1. intermediate of the gas-phase addition Mo((CH3)3CN)2Cl2 + BH3 → MoH(BH2NC(CH3)3)((CH3)3CN)Cl2, spin multiplicity 1, containing both the breaking and the forming bonds: ωB97X-D3(BJ) entropy relative to the separated reactants at 298 K and 1 bar -168.0 J/(mol K), bond length d_Mo–B of the additional bond between the two reacting species 2.50 angstrom, Mo-B Mayer bond order (extra bond between the reactants) 0.16, net charge of the first reactant fragment from Hirshfeld population analysis 0.31 e
2. the reactant complex of the gas-phase protolysis Mo((CH3)3CN)2(N(CH3)2)2 + CH3OH → Mo((CH3)3CN)2(N(CH3)2)(CH3O) + HN(CH3)2, singlet: ωB97X-D3(BJ) entropy relative to the separated reactants at 298 K and 1 bar -162.9 J/(mol K), net charge of the first reactant fragment from Hirshfeld population analysis 0.05 e
3. the reactant complex of the gas-phase abstraction Rh(EtCp)(CO)2 + NH2 → Rh(cyclo[C(CH2CH2)CHCHCHCH])(CO)2 + NH3, doublet: ωB97X-D3(BJ) entropy relative to the separated reactants at 298 K and 1 bar -127.1 J/(mol K), bond length d_Rh–N of the additional bond between the two reacting species 2.93 angstrom, Rh-N Mayer bond order (extra bond between the reactants) 0.16, net charge of the first reactant fragment from Hirshfeld population analysis 0.09 e, excess of spin-up over spin-down electrons on the first reactant's atoms 0.16
4. product complex for the gas-phase ligand-exchange reaction HfH$_{2}$F$_{2}$ + SiH$_{4}$ → HfH$_{3}$F + SiH$_{3}$F, multiplicity = 1: ωB97X-D3(BJ) entropy relative to the separated reactants at 298 K and 1 bar -123.7 J/(mol K), net charge of the first reactant fragment from Hirshfeld population analysis -0.08 e
5. an intermediate of the gas-phase ligand exchange Mo(CH2CHCH2)Cp(CO)2 + Al(CH3)3 → Mo(CH3)Cp(CO)2 + Al(CH2CHCH2)(CH3)2, singlet, with both the old and the new bonds: ωB97X-D3(BJ) entropy relative to the separated reactants at 298 K and 1 bar -195.5 J/(mol K), bond length d_Mo–Al of the additional bond between the two reacting species 2.68 angstrom, Mo-Al Mayer bond order (extra bond between the reactants) 0.29, net charge of the first reactant fragment from Hirshfeld population analysis 0.18 e
6. the reactant complex of the gas-phase abstraction Al(CH3)2Cl + Br → Al(CH2)(CH3)Cl + HBr, doublet: ωB97X-D3(BJ) entropy relative to the separated reactants at 298 K and 1 bar -103.0 J/(mol K), bond length d_Al–Br of the additional bond between the two reacting species 2.26 angstrom, Al-Br Mayer bond order (extra bond between the reactants) 1.12, net charge of the first reactant fragment from Hirshfeld population analysis 0.21 e, excess of spin-up over spin-down electrons on the first reactant's atoms 0.96
7. the reactant complex of the gas-phase abstraction HfF4 + SiCl3 → HfF3 + SiCl3F, doublet: ωB97X-D3(BJ) entropy relative to the separated reactants at 298 K and 1 bar -140.5 J/(mol K), bond length d_Hf–Cl of the additional bond between the two reacting species 2.87 angstrom, Hf-Cl Mayer bond order (extra bond between the reactants) 0.22, net charge of the first reactant fragment from Hirshfeld population analysis -0.19 e, excess of spin-up over spin-down electrons on the first reactant's atoms 0.03
8. the product complex of the gas-phase protolysis MoHCp(CO)3 + HCl → MoHCl(CO)3 + CpH, singlet: ωB97X-D3(BJ) entropy relative to the separated reactants at 298 K and 1 bar -148.9 J/(mol K), net charge of the first reactant fragment from Hirshfeld population analysis 0.31 e
9. the reactant complex of the gas-phase ligand exchange RhCl3 + Si(CH3)3(N(CH3)2) → Rh(N(CH3)2)Cl2 + SiCl(CH3)3, singlet: ωB97X-D3(BJ) (remark: a ground state's spin is unsure) entropy relative to the separated reactants at 298 K and 1 bar -220.7 J/(mol K)
10. pre-reaction complex for the gas-phase abstraction reaction ZrCl$_{4}$ + GeH$_{3}$ → ZrCl$_{3}$ + GeH$_{3}$Cl, total electron spin 1/2: ωB97X-D3(BJ) entropy relative to the separated reactants at 298 K and 1 bar -135.5 J/(mol K), bond length d_Zr–Ge of the additional bond between the two reacting species 3.06 angstrom, Zr-Ge Mayer bond order (extra bond between the reactants) 0.34, net charge of the first reactant fragment from Hirshfeld population analysis -0.11 e, excess of spin-up over spin-down electrons on the first reactant's atoms 0.34
11. reaction intermediate of AlF$_{3}$ + BBr$_{3}$ → AlBrF$_{2}$ + BBr$_{2}$F (ligand exchange, gas phase), spin multiplicity 1, containing both the breaking and the forming bonds: ωB97X-D3(BJ) entropy relative to the separated reactants at 298 K and 1 bar -154.7 J/(mol K), net charge of the first reactant fragment from Hirshfeld population analysis -0.03 e
12. product complex of the gas-phase reaction Ru(dmpd)2 + Si(NH2)4 → Ru(dmpd)(NH2) + Si(NH2)3(CH(C(CH2)(CH3))2), singlet; second reactant: a molecular model of an amino group; surface modeled: silicon nitride; dmpd: 2,4-dimethylpentadienyl: ωB97X-D3(BJ) entropy relative to the separated reactants at 298 K and 1 bar -161.4 J/(mol K), d(Ru–N) of the shorter extra bond linking the two reactants 2.22 angstrom, Mayer BO (Ru-N, shorter additional reactant–reactant bond) 0.36, r(Ru-N) for the longer additional inter-reactant bond 2.23 angstrom, Mayer bond order of the longer additional Ru-N bond between the two reactants 0.35, bond length d_Ru–Si of the additional bond between the two reacting species 2.72 angstrom